Cd$_3$Hg$_2$SSe$_4$ (R3m), +1% axial strain in the [0001] direction | HSE06 | calculated bandgap 0.56 eV
Rb$_2$Si$_3$Te$_5$ (C2/m) | HSE06 | calculated bandgap 0.25 eV
Fe$_4$PtNi (P6/mmm), (0001)-plane biaxial strain: +2% | r2SCAN+rVV10 | calculated bandgap 0.00 eV
half-Heusler TiPtGe (F$\bar{4}$3m), (110)-plane biaxial strain: -1.2% | TASK | calculated bandgap 1.12 eV
nickeline (NiAs) (P63/mmc), +1.5% biaxial strain in the (0001) plane | WC | calculated bandgap 0.00 eV [measured: unstrained NiAs (niccolite, P63/mmc): band gap = 0 eV (metallic, no gap)]
Mn$_3$Si$_2$Te$_6$ (manganese silicon telluride) (P$\bar{3}$1c), external pressure of 4.5 GPa | PBEsol+DMFT (remark: not the ground state) | calculated bandgap 0.00 eV
Pd5SnTe2 (I4/mmm), +2% biaxial strain in the (001) plane | LDA (VWN) | calculated bandgap 0.00 eV
PdGa$_2$F$_8$ (C2/m) | HSE06 | calculated bandgap 2.79 eV
CdI2-type zirconium(IV) telluride, -2% axial strain in the [11$\bar{2}$0] direction | HSE06+D3(BJ) | calculated bandgap 0.00 eV
ThBi (P63/mmc) | HSE06 | calculated bandgap 0.00 eV
GaVO$_4$ (gallium orthovanadate) (Cmmm) | LDA (VWN) | calculated bandgap 0.46 eV
Rb$_2$CaMgBi$_2$ (P$\bar{4}$m2) | LDA | calculated bandgap 0.68 eV
BaCu$_2$O$_2$ (I4$_1$/amd), -1% axial strain in the [100] direction | r2SCAN | calculated bandgap 1.70 eV
BaPbHgO2Cl2 (Cm), on the lattice of BaPbHgO2Br2 | TPSS | calculated bandgap 2.96 eV
BaZrS$_4$ (C2/c) | PBEsol | calculated bandgap 1.60 eV
CdOsBr$_6$ (R$\bar{3}$) | HSE06 | calculated bandgap 0.00 eV